First-principles data

Pt(MeCp)Me3 adsorbed on Si(100)-(2×1), with one H on each dimer atom, non-dissociative adsorption, θ = 0.85 nm⁻² by r²SCAN+rVV10 (remark: not checked against measurements) → binding energy to the surface (negative if bound) -0.52 eV
HNMe2 adsorbed on α-cristobalite SiO2(101) with 4.9 Si-CH3 per nm², non-dissociative adsorption, θ = 0.61 nm⁻² by RPBE-D3//r²SCAN+rVV10 (remark: not checked against measurements) → binding energy to the surface (negative if bound) -0.41 eV